Computed values

compound, system, method, remark, result
gaseous MoCl4(OEt), name: tetrachloro(ethoxo)molybdenum, ωB97M-V//ωB97X-D3(BJ), not checked against measurements; far from the other functionals; the ion is at best metastable, adiabatic ionization energy 8.79 eV
gaseous CH2CHCCF2, -, ωB97M-V//ωB97X-D3(BJ), not checked against measurements, adiabatic ionization energy 8.49 eV
gaseous TaF4(NCMe), name: (acetonitrile)tetrafluorotantalum, ωB97M-V//ωB97X-D3(BJ), not checked against measurements, adiabatic ionization energy 6.09 eV
gaseous CH2=CHCN, name: acrylonitrile, r²SCAN-D4//ωB97X-D3(BJ), -, adiabatic ionization energy 10.45 eV
gaseous AlBrI, name: bromoiodoaluminium, B2GP-PLYP-D3(BJ)//ωB97X-D3(BJ), -, adiabatic ionization energy 7.31 eV
gaseous SiOI, name: iodooxosilicon, B2GP-PLYP-D3(BJ)//ωB97X-D3(BJ), -, adiabatic ionization energy 8.63 eV
gaseous VOBr3, name: tribromooxovanadium, CCSD(T)//ωB97X-D3(BJ), not checked against measurements, adiabatic ionization energy 10.63 eV
gaseous AuBr2, name: gold dibromide, B2GP-PLYP-D3(BJ)//ωB97X-D3(BJ), "not checked against measurements; includes a large, rough spin-orbit shift; a ground state's spin is unsure; the ion may have a lower form", adiabatic ionization energy (the cation is rearranged) 10.26 eV
gaseous AlMe(tBu), name: (tert-butyl)(methyl)aluminium, PBE0-D3(BJ)//ωB97X-D3(BJ), -, adiabatic ionization energy 6.04 eV
gaseous CH2(SiH3)2, "name: 1,3-disilapropane", r²SCAN-D4//ωB97X-D3(BJ), -, adiabatic ionization energy 9.70 eV
gaseous IrI2, name: iridium diiodide, CCSD(T)//ωB97X-D3(BJ), not checked against measurements; a ground state's spin is unsure, adiabatic ionization energy 8.94 eV
gaseous CH3CH2SS, -, ωB97M-V//ωB97X-D3(BJ), not checked against measurements, adiabatic ionization energy 8.41 eV
gaseous SiFBr3, name: tribromofluorosilane, r²SCAN-D4//ωB97X-D3(BJ), -, adiabatic ionization energy 10.37 eV
gaseous SO2, name: sulfur dioxide, ωB97M-V//ωB97X-D3(BJ), not checked against measurements, adiabatic ionization energy 12.37 eV; vertical electron affinity 0.79 eV; anion vertical detachment energy 1.49 eV
gaseous RuF3(NH2), name: amidotrifluororuthenium, ωB97M-V//ωB97X-D3(BJ), not checked against measurements; a ground state's spin is unsure, adiabatic ionization energy 9.64 eV; vertical electron affinity 3.43 eV; adiabatic electron affinity 3.61 eV
gaseous SiOCl, name: chlorooxosilicon, ωB97M-V//ωB97X-D3(BJ), -, adiabatic ionization energy 9.27 eV
gaseous AlBr2, name: aluminium dibromide, PBE0-D3(BJ)//ωB97X-D3(BJ), -, adiabatic ionization energy 7.66 eV
gaseous i-C3F7, name: heptafluoroisopropyl radical, B2GP-PLYP-D3(BJ)//ωB97X-D3(BJ), -, adiabatic ionization energy 10.05 eV; adiabatic electron affinity 2.49 eV
gaseous GeCl3(OtBu), name: (tert-butoxy)trichlorogermane, r²SCAN-D4//ωB97X-D3(BJ), not checked against measurements; the ion is at best metastable, adiabatic ionization energy 9.38 eV
gaseous GaH2I, name: dihydridoiodogallium, PBE0-D3(BJ)//ωB97X-D3(BJ), not checked against measurements, adiabatic ionization energy 9.25 eV; adiabatic electron affinity 0.99 eV
gaseous AsCl2(NEt2), name: dichloro(diethylamino)arsine, ωB97M-V//ωB97X-D3(BJ), not checked against measurements; the ion is at best metastable, adiabatic ionization energy 8.22 eV
gaseous C2HCl3, name: trichloroethylene, r²SCAN-D4//ωB97X-D3(BJ), -, adiabatic ionization energy 8.99 eV
gaseous AsCl2(NHMe), name: dichloro(methylamino)arsine, ωB97M-V//ωB97X-D3(BJ), not checked against measurements; the ion is at best metastable, adiabatic ionization energy 8.96 eV
gaseous GeMe2(SMe), name: (methanethiolato)dimethylgermanium, ωB97M-V//ωB97X-D3(BJ), not checked against measurements, adiabatic ionization energy 6.16 eV
gaseous CHFBr, name: bromofluoromethyl radical, B2GP-PLYP-D3(BJ)//ωB97X-D3(BJ), -, adiabatic ionization energy 8.29 eV
gaseous Cu(acac)(OH2), name: (acetylacetonato)(aqua)copper, PBE0-D3(BJ)//ωB97X-D3(BJ), not checked against measurements; the double hybrid and the other functionals disagree; a structure keeps a stray imaginary mode, adiabatic ionization energy 6.51 eV
gaseous InCl(NEtMe), name: chloro(ethylmethylamido)indium, B2GP-PLYP-D3(BJ)//ωB97X-D3(BJ), not checked against measurements; the ion is at best metastable, adiabatic ionization energy (the cation is rearranged) 6.95 eV
gaseous MoO2ClI, name: chloroiododioxomolybdenum, ωB97M-V//ωB97X-D3(BJ), "not checked against measurements; includes a large, rough spin-orbit shift", adiabatic ionization energy 10.02 eV
gaseous RhFCl2, name: dichlorofluororhodium, CCSD(T)//ωB97X-D3(BJ), not checked against measurements; a ground state's spin is unsure, adiabatic ionization energy 10.46 eV; adiabatic electron affinity 3.88 eV; anion vertical detachment energy 4.71 eV
gaseous RuF(OH), name: fluoro(hydroxo)ruthenium, r²SCAN-D4//ωB97X-D3(BJ), not checked against measurements; a ground state's spin is unsure, adiabatic ionization energy 9.24 eV
gaseous ZrCl3(PMe3), name: trichloro(trimethylphosphine)zirconium, ωB97M-V//ωB97X-D3(BJ), not checked against measurements, adiabatic ionization energy 5.96 eV
gaseous GaMe(GeH3), name: (germyl)(methyl)gallium, ωB97M-V//ωB97X-D3(BJ), not checked against measurements, adiabatic ionization energy 6.01 eV